Calculated properties

Task: estimate the r2SCAN result for an In atom (neighbours O at 2.07, 2.10, 2.14, 2.16 and 2.24 Å; nearest metal In at 3.28 Å; 3.49 Å from the defect) at an O vacancy (charge +1; the missing O was bonded to 2 In, 1 Ga and 1 Zn; nearest metals Zn at 1.9 Å, In at 2.2 Å, Ga at 2.4 Å, In at 2.6 Å and Zn at 3.1 Å) in amorphous indium gallium zinc oxide with an atomic ratio of In:Ga:Zn = 2:1:2 (remark: not checked against measurements; a learned potential made the glass; it may ionize in a larger cell; this method's Ga and In couplings were 30 to 70% too small in two measured radicals; the isotropic part lacks core polarization; this form is never the stable one in HSE06).
Answer: ¹¹⁵In isotropic hyperfine coupling constant 123 MHz, ¹¹⁵In hyperfine interaction along the principal axis of weakest coupling 122 MHz, ¹¹⁵In A-tensor principal value (middle by absolute value) 123 MHz and largest-magnitude principal value of the ¹¹⁵In hyperfine tensor 124 MHz

Q: What does HSE06 on r2SCAN geometries give for an In atom (neighbours O at 2.14, 2.14, 2.15, 2.19, 2.23 and 2.48 Å; nearest metal Ga at 3.09 Å; 3.83 Å from the defect) at an O vacancy holding one H (charge 0; as H on metal; the missing O was bonded to 2 Ga and 1 Zn; nearest metals Zn at 1.7 Å, Ga at 1.7 Å, Ga at 2.7 Å, Ga at 3.6 Å and In at 3.8 Å) in InGaZnO4 in a low-density amorphous state at 4.75 g/cm³ (remark: not checked against measurements; a learned potential made the glass; it may ionize in a larger cell; this method's Ga and In couplings were 30 to 70% too small in two measured radicals; the isotropic part lacks core polarization; this form is never the stable one in HSE06)?
A: The ¹¹⁵In isotropic hyperfine coupling constant is 161 MHz, the ¹¹⁵In hyperfine interaction along the principal axis of weakest coupling is 158 MHz, the ¹¹⁵In A-tensor principal value (middle by absolute value) is 158 MHz and the largest-magnitude principal value of the ¹¹⁵In hyperfine tensor is 168 MHz.

Task: estimate the LAK on r2SCAN geometries result for an In atom (neighbours O at 2.08, 2.08, 2.16 and 2.29 Å; H at 1.81 Å; nearest metal In at 2.99 Å; 1.81 Å from the defect) at an O vacancy holding one H (charge 0; as H on metal; the missing O was bonded to 3 In; nearest metals In at 1.7 Å, Zn at 2.4 Å, In at 2.5 Å, Zn at 2.5 Å and Zn at 3.2 Å) in amorphous In-Zn oxide (In:Zn = 2:1) (remark: not checked against measurements; a learned potential made the glass; the structure isn't a minimum in HSE06; it may ionize in a larger cell; the isotropic part lacks core polarization; this form is never the stable one in HSE06).
Answer: ¹¹⁵In isotropic hyperfine coupling constant -167 MHz, ¹¹⁵In hyperfine interaction along the principal axis of weakest coupling -148 MHz, ¹¹⁵In A-tensor principal value (middle by absolute value) -174 MHz and largest-magnitude principal value of the ¹¹⁵In hyperfine tensor -179 MHz

Q: What does r2SCAN give for an In atom (neighbours O at 2.06, 2.09, 2.22, 2.23 and 2.35 Å; nearest metal Zn at 3.26 Å; 2.27 Å from the defect) at an O vacancy (charge +1; the missing O was bonded to 4 In; nearest metals In at 1.7 Å, In at 2.2 Å, In at 2.3 Å, In at 2.4 Å and Zn at 3.7 Å) in amorphous indium gallium zinc oxide with an atomic ratio of In:Ga:Zn = 5:1:6 (remark: not checked against measurements; a learned potential made the glass; it may ionize in a larger cell; this method's Ga and In couplings were 30 to 70% too small in two measured radicals; the isotropic part lacks core polarization; this form is never the stable one in HSE06)?
A: The ¹¹⁵In isotropic hyperfine coupling constant is 236 MHz, the ¹¹⁵In hyperfine interaction along the principal axis of weakest coupling is 236 MHz, the ¹¹⁵In A-tensor principal value (middle by absolute value) is 236 MHz and the largest-magnitude principal value of the ¹¹⁵In hyperfine tensor is 237 MHz.